compound; system; method; remark; result
CH₃(ads) on N(CH₃)₂-precovered Mo(321) with a N(CH₃)₂ areal density of 3.6 × 10^14 cm⁻²; cell cross-section 1.11 nm^2; RPBE//rev-vdW-DF2; the same calculation in rev-vdW-DF2 missed its lab check on clean surfaces; "adsorbate binding energy (negative = attractive) -1.43 eV; ΔE_ads relative to the clean surface (positive = weaker adsorption) 0.91 eV"
AlI₃ on Al-precovered (17.1 nm⁻²), Al-terminated Al₃Ti(110); cell cross-section 1.4 nm^2; optB88-vdW//rev-vdW-DF2; "the same calculation in rev-vdW-DF2 missed its lab check on clean surfaces; the surface itself rearranges"; adsorbate binding energy (negative = attractive) -1.67 eV
TiI4 adsorbed on Si-terminated C54-TiSi2(111) precovered with 3.7 N(CH3)2 per nm²; 1.36 nm² cell; rev-vdW-DF2; this method missed its lab check on clean surfaces; adsorbate binding energy (negative = attractive) -0.79 eV
Si₂H₆ on the (111) surface of rhodium precovered with 11.9 fluorine atoms per nm²; cell cross-section 1.01 nm^2; optB88-vdW//rev-vdW-DF2; "the same calculation in rev-vdW-DF2 missed its lab check on clean surfaces; an adsorbed state may be short-lived; it may split as it lands"; adsorbate binding energy (negative = attractive) -0.92 eV
atomic Cl adsorbed on Ni/Si-terminated NiSi(111) precovered with 1.9 Me-amd per nm²; 1.54 nm² cell, Me-amd: N,N'-dimethylacetamidinate; r²SCAN+rVV10//rev-vdW-DF2; "the same calculation in rev-vdW-DF2 missed its lab check on clean surfaces; the layer rearranges into a higher form than its reference, and a lower one may exist; the search may have missed a lower arrangement of the layer"; adsorbate binding energy (negative = attractive) -3.71 eV
Mo(N(CH3)2)4 adsorbed on Si-terminated tetragonal MoSi2(112) precovered with 4.8 I per nm²; cell cross-section 1.65 nm^2; RPBE//rev-vdW-DF2; "the same calculation in rev-vdW-DF2 missed its lab check on clean surfaces; includes a transfer of charge that depends on the cell, and is probably overstated"; adsorbate binding energy (negative = attractive) -0.45 eV
atomic N adsorbed on fluorinated α-Al2O3(0001), with 5.1 terminal F and 5.1 bridging F per nm²; areal density of adsorbates: 0.73 nm⁻²; r²SCAN+rVV10; "not checked against measurements; a bond of the surface opens"; "electronic adsorption energy ΔE_ads, exothermic negative -0.15 eV; E_ads (vs. ½ N₂) 4.64 eV"
atomic I adsorbed on Ru/Si-terminated CsCl-type RuSi(110) precovered with 2.1 tmm per nm²; 0.97 nm² cell, tmm: trimethylenemethane; RPBE//rev-vdW-DF2; the same calculation in rev-vdW-DF2 missed its lab check on clean surfaces; "adsorbate binding energy (negative = attractive) -2.04 eV; ΔE_ads relative to the clean surface (positive = weaker adsorption) 0.08 eV"
Hf(NEtMe)4 adsorbed on bare In0.5Ga0.5As(110); coverage 0.51 per nm², intact; ωB97M-V//r²SCAN+rVV10; "the same calculation in r2SCAN+rVV10 missed its lab check; the alloy is an ordered stand-in"; electronic adsorption energy ΔE_ads, exothermic negative -2.08 eV
adsorbed COS on a bare monoclinic ZrO₂ (1̄11) surface; not dissociated, surface concentration 0.75E14 cm-2; r²SCAN+rVV10 in VASP; not checked against measurements; electronic adsorption energy ΔE_ads, exothermic negative -1.41 eV
Ru(EtCp)2 adsorbed on bare W(110); coverage 0.88 per nm², intact; rev-vdW-DF2; "the same calculation in r2SCAN+rVV10 missed its lab check; partly dissociated, with a bond stretched by over 18%"; electronic adsorption energy ΔE_ads, exothermic negative -3.94 eV
SiMe3(NHSiMe3) adsorbed on hydroxylated bixbyite In2O3(111), with 3.4 bridging OH per nm²; coverage 0.56 per nm², intact; HSE06-D3//r²SCAN+rVV10; not checked against measurements; electronic adsorption energy ΔE_ads, exothermic negative -1.23 eV
atomic I on Si-terminated IrSi(011) (b < a < c setting) with 8.9 Cl per nm² preadsorbed; cell cross-section 1.57 nm^2; r²SCAN+rVV10//rev-vdW-DF2; the same calculation in rev-vdW-DF2 missed its lab check on clean surfaces; "adsorbate binding energy (negative = attractive) -2.14 eV; ΔE_ads relative to the clean surface (positive = weaker adsorption) 0.53 eV"
Pt(CH3)2(CO)2 adsorbed on Pt(111); -; optB88-vdW//rev-vdW-DF2; the same calculation in rev-vdW-DF2 missed its lab check; "adsorbate binding energy (negative = attractive) -2.74 eV; formation energy (reference phases: Pt(s), CH₄(g), H₂O(g), H₂(g)) 3.33 eV"
SiCl₂(ads) on (Co,Si)-terminated CoSi(100) with O preadsorbed at 10.2 nm⁻²; cell cross-section 1.17 nm^2; RPBE//rev-vdW-DF2; "the same calculation in rev-vdW-DF2 missed its lab check on clean surfaces; the surface itself rearranges; the layer rearranges into a lower form than its reference; may include a further rebuilding of the surface"; "adsorbate binding energy (negative = attractive) -1.18 eV; ΔE_ads relative to the clean surface (positive = weaker adsorption) 0.37 eV"
SiHMe3 adsorbed on bare GaN(10-10); not dissociated, surface concentration 1.01E14 cm-2; RPBE-D3//r²SCAN+rVV10; "not checked against measurements; at best metastable, as a reacted form is lower in r2SCAN+rVV10"; electronic adsorption energy ΔE_ads, exothermic negative -0.80 eV
H2O2 adsorbed on Si(110), with one H on each top Si atom; coverage 0.80 per nm², intact; rev-vdW-DF2//r²SCAN+rVV10; "not checked against measurements; at best metastable, as a reacted form is lower in r2SCAN+rVV10"; electronic adsorption energy ΔE_ads, exothermic negative -0.19 eV
Ru(dmbd)(CO)3 adsorbed on Al-terminated RuAl(100) precovered with 22.3 Ru per nm²; 1.61 nm² cell, dmbd: 2,3-dimethylbutadiene; RPBE//rev-vdW-DF2; "the same calculation in rev-vdW-DF2 missed its lab check on clean surfaces; an adsorbed state may be short-lived; it may split as it lands; the search may have missed a lower arrangement of the layer"; adsorbate binding energy (negative = attractive) -2.76 eV
ZrCl₄ adsorbed on a clean amorphous HfO₂ surface; not dissociated, surface concentration 0.84E14 cm-2; HSE06-D3//r²SCAN+rVV10; "not checked against measurements; partly dissociated, with a bond stretched by over 18%; one small patch, and a learned potential made the glass; at best metastable, as a reacted form is lower in r2SCAN+rVV10"; electronic adsorption energy ΔE_ads, exothermic negative -4.00 eV
CH₃ adsorbed on the Ru(101̄5) surface with 1.8 preadsorbed acetylacetonate ligands per nm²; 1.69 nm² cell, acac: acetylacetonate; optB88-vdW//rev-vdW-DF2; the same calculation in rev-vdW-DF2 missed its lab check on clean surfaces; adsorbate binding energy (negative = attractive) -2.55 eV
HfCp(NMe2)3 on the bare (111) face of Ni; not dissociated, surface concentration 1.20E14 cm-2; vdW-DF2; "the same calculation in r2SCAN+rVV10 missed its lab check; partly dissociated, with a bond stretched by over 18%"; electronic adsorption energy ΔE_ads, exothermic negative -0.86 eV
atomic Cl adsorbed on Si-terminated Mo3Si(110) precovered with 5.9 Si per nm²; 1.35 nm² cell; r²SCAN+rVV10//rev-vdW-DF2; the same calculation in rev-vdW-DF2 missed its lab check on clean surfaces; "adsorbate binding energy (negative = attractive) -2.85 eV; ΔE_ads relative to the clean surface (positive = weaker adsorption) 0.50 eV"
O₃ adsorbate on a clean GaSb(110) substrate; not dissociated, surface concentration 0.63E14 cm-2; RPBE-D3//r²SCAN+rVV10; "the same calculation in r2SCAN+rVV10 missed its lab check; at best metastable, as a reacted form is lower in r2SCAN+rVV10; a bond of the surface opens"; electronic adsorption energy ΔE_ads, exothermic negative -1.95 eV
AlCl/D0_23-ZrAl₃(110) (Al-terminated); -; r²SCAN+rVV10//rev-vdW-DF2; "the same calculation in rev-vdW-DF2 missed its lab check; some starts fell apart, so it may be short-lived"; "adsorbate binding energy (negative = attractive) -2.34 eV; E_form (ref. Al(s), HCl(g), H₂(g)) -1.57 eV"
CH₂CHCHCH₂ on the Al-terminated (101̄1) surface of Ni₂Al₃; -; rev-vdW-DF2; this method missed its lab check; "adsorbate binding energy (negative = attractive) -2.57 eV; formation energy ΔE_f with respect to gaseous CH₄ and H₂ 2.20 eV"
H₂ on Cp-precovered Ir(111) (2.5 Cp/nm²); cell cross-section 1.61 nm^2; optB88-vdW//rev-vdW-DF2; the same calculation in rev-vdW-DF2 missed its lab check on clean surfaces; adsorbate binding energy (negative = attractive) -0.14 eV
AlH(CH₃)₂ adsorbed on (110)-oriented, Al/Co-terminated CoAl after prior adsorption of 6.6 CH₃ per nm²; cell cross-section 0.91 nm^2; rev-vdW-DF2; "this method missed its lab check on clean surfaces; the layer rearranges into a higher form than its reference, and a lower one may exist"; adsorbate binding energy (negative = attractive) -1.76 eV
Pt(MeCp)Me3 adsorbed on θ-TaN(0001), with a full layer of NH in the places of the next N; coverage 1.12 per nm², intact; vdW-DF2; "not checked against measurements; an idealized termination"; electronic adsorption energy ΔE_ads, exothermic negative -0.63 eV
adsorbed SiH₃N(CH₃)₂ on the silicon-terminated (111) surface of CoSi₂ already bearing 1.8 PF₃ per square nanometer; cell cross-section 1.12 nm^2; RPBE//rev-vdW-DF2; the same calculation in rev-vdW-DF2 missed its lab check on clean surfaces; "adsorbate binding energy (negative = attractive) 0.29 eV; ΔE_ads relative to the clean surface (positive = weaker adsorption) 0.22 eV"
SiHCl₃ on rutile SnO₂(110) with a fluorinated surface of 4.7 terminal and 4.7 bridging F per nm²; not dissociated, surface concentration 0.78E14 cm-2; HSE06-D3//r²SCAN+rVV10; "not checked against measurements; depends on the slab's thickness; at best metastable, as a reacted form is lower in r2SCAN+rVV10"; electronic adsorption energy ΔE_ads, exothermic negative -0.50 eV
Ti(OiPr)4 adsorbed on bare TiN(111), ending in Ti; not dissociated, surface concentration 0.68E14 cm-2; vdW-DF2; "the same calculation in r2SCAN+rVV10 missed its lab check; may include a change of the slab's magnetic state; at best metastable, as a reacted form is lower in r2SCAN+rVV10"; electronic adsorption energy ΔE_ads, exothermic negative -2.95 eV
SiMe3(NMe2) adsorbed on InP(100)-(2×2), ending in P dimers with one H each; coverage 0.72 per nm², intact; RPBE-D3//r²SCAN+rVV10; not checked against measurements; electronic adsorption energy ΔE_ads, exothermic negative -0.65 eV